Simulation summary

[DFT-PBEsol] Mo2RhAl [No. 123], using the Mo2RhCo cell parameters: elastic modulus C13 = 287.1 GPa, elastic modulus C33 = 360.0 GPa, elastic modulus C44 = 209.6 GPa, Poisson's ratio (Hill) = 0.339, longitudinal wave speed cL in a polycrystal = 6.981 km s⁻¹, shear sound speed (polycrystalline) = 3.446 km s⁻¹
[DFT-r2SCAN] Co2CuAl [No. 123] (remark: doubtful: it relaxed to a cell whose proportions differ from the given one's by over 8%): E_form = -0.16 eV atom⁻¹